First-principles data

reaction [Ga(H2O)6]³⁺ ⇌ [Ga(OH)(H2O)5]²⁺ + H⁺ in aqueous solution
functional: ωB97M-V/SMD//B3LYP-D4 with 12 explicit outer waters plus a DLPNO-CCSD(T) correction found without them
remark: the same calculation in ωB97M-V/SMD missed its lab check; the method's mean absolute error on like measurements is 1.9 log units; a structure keeps a stray imaginary mode
acidity constant pK_a at 25 °C: 1.4

aqueous equilibrium [RuF5(H2O)]²⁻ ⇌ [RuF5(OH)]³⁻ + H⁺
functional: PBE0-D3(BJ)/SMD//B3LYP-D4 with 12 explicit outer waters
remark: the same calculation in ωB97M-V/SMD missed its lab check; the method's mean absolute error on like measurements is 2.2 log units
acidity constant pK_a at 25 °C: 9.6

the aqueous equilibrium [Au(OH)(H2O)] ⇌ [Au(OH)2]⁻ + H⁺
functional: DLPNO-CCSD(T)/CBS//B3LYP-D4 plus ωB97M-V/SMD solvation with no outer waters and a literature proton hydration energy
remark: the same calculation in ωB97M-V/SMD missed its lab check; the method's mean absolute error on like measurements is 4.4 log units
acidity constant pK_a at 25 °C: 7.8

the aqueous equilibrium C5H10NO4⁺ ⇌ C5H9NO4 + H⁺, ligand, in any protonation state: L-glutamate
functional: LC-ωPBE-D3(BJ)/SMD//B3LYP-D4 with no outer waters and a literature proton hydration energy
remark: the same calculation in ωB97M-V/SMD missed its lab check; the method's mean absolute error on like measurements is 3.8 log units
acidity constant pK_a at 25 °C: 3.1

aqueous deprotonation reaction [VO(C2H5NO2)(OH)2(H2O)2]⁺ → [VO2(C2H4NO2)(H2O)] + H⁺ + 2 H2O, ligand, in any protonation state: glycinate
functional: ωB97M-V/SMD//B3LYP-D4 with 12 explicit outer waters plus a DLPNO-CCSD(T) correction found without them
remark: the same calculation in ωB97M-V/SMD missed its lab check; the method's mean absolute error on like measurements is 1.9 log units
acidity constant pK_a at 25 °C: -3.8

aqueous-phase deprotonation reaction [Co(C3H4N2)(H2O)5]²⁺ → [Co(C3H4N2)(OH)(H2O)4]⁺ + H⁺, ligand, in any protonation state: pyrazole
functional: r²SCAN-D4/SMD//B3LYP-D4 with no outer waters and a literature proton hydration energy
remark: the same calculation in ωB97M-V/SMD missed its lab check; the method's mean absolute error on like measurements is 4.0 log units
acidity constant pK_a at 25 °C: 8.7

the aqueous equilibrium [Co(C6H5O2)(H2O)4]⁺ ⇌ [Co(C6H4O2)(H2O)4] + H⁺, ligand, in any protonation state: catecholate
functional: PBE0-D3(BJ)/SMD//B3LYP-D4 with no outer waters and a literature proton hydration energy
remark: the same calculation in ωB97M-V/SMD missed its lab check; the method's mean absolute error on like measurements is 4.1 log units
acidity constant pK_a at 25 °C: 8.1

formation of the [Sn(HO2)(OH)4(H2O)]⁻ anion by H⁺ release from aqueous [Sn(HO2)(OH)3(H2O)2], ligand, in any protonation state: peroxide
functional: PBE0-D3(BJ)/SMD//B3LYP-D4 with no outer waters and a literature proton hydration energy
remark: the same calculation in ωB97M-V/SMD missed its lab check; the method's mean absolute error on like measurements is 4.1 log units
acidity constant pK_a at 25 °C: 5.8